| Crystal | Space group | Case | Method | Result |
|---|---|---|---|---|
| TiNbO₄ | Cmmm, orthorhombic | (100) surface, 9.9 Å slab | PBEsol | mean NN distance 1.917 Å; geometric slab thickness excluding atomic radii 9.108 Å; minimum interatomic distance 1.814 Å |
| NbVO₅ | Cm, monoclinic | (010) surface, 9.3 Å slab | PBEsol | mean NN distance 1.734 Å; geometric slab thickness excluding atomic radii 8.456 Å; minimum interatomic distance 1.588 Å |
| VMoN₂ | P3̄m1, trigonal | (101̄0) surface, 4.8 Å slab | r²SCAN | mean NN distance 2.021 Å; geometric slab thickness excluding atomic radii 3.692 Å; minimum interatomic distance 1.968 Å |
| Sc5AlN6 | C2/m | (100) surface, 14.1 Å film | PBE | mean NN distance 2.135 Å; geometric slab thickness excluding atomic radii 12.35 Å; minimum interatomic distance 1.978 Å |
| MoReSe4 | Cm | sheet, 2 layers | PBE+D3(BJ) | mean NN distance 2.512 Å; thickness between the outermost atoms 9.984 Å; average interlayer distance d 6.409 Å |
| W₆C₅ | C2/m, monoclinic | (010) surface, 9.1 Å slab | PBEsol | mean NN distance 2.106 Å; geometric slab thickness excluding atomic radii 7.684 Å; minimum interatomic distance 2.023 Å |
| InGaAlAs₃ | P3m1, trigonal | (112̄0) surface, 8.1 Å slab | LDA | mean NN distance 2.452 Å; geometric slab thickness excluding atomic radii 6.997 Å; minimum interatomic distance 2.412 Å |
| wurtzite magnesium monoxide | P6₃mc, hexagonal | (112̄0) surface, 6.6 Å slab | PBEsol | mean NN distance 1.922 Å; geometric slab thickness excluding atomic radii 4.916 Å; minimum interatomic distance 1.902 Å |
| Ni₂CuSn | Cmcm, orthorhombic | (001) surface, 8.6 Å slab | PBE | mean NN distance 2.562 Å; geometric slab thickness excluding atomic radii 6.914 Å; minimum interatomic distance 2.520 Å |
| hcp platinum | P6₃/mmc, hexagonal | (112̄0) surface, 5.5 Å slab | PBE | mean NN distance 2.546 Å; geometric slab thickness excluding atomic radii 3.726 Å; minimum interatomic distance 2.546 Å |
| L12 Pd₃Fe | - | (111) surface, 4.4 Å slab | PBEsol | mean NN distance 2.554 Å; geometric slab thickness excluding atomic radii 2.238 Å; minimum interatomic distance 2.554 Å |
| lithium magnesium nitride (LiMgN) | Pnma, orthorhombic | (001) surface, 12.5 Å slab | PBEsol | mean NN distance 2.028 Å; geometric slab thickness excluding atomic radii 11.83 Å; minimum interatomic distance 1.826 Å |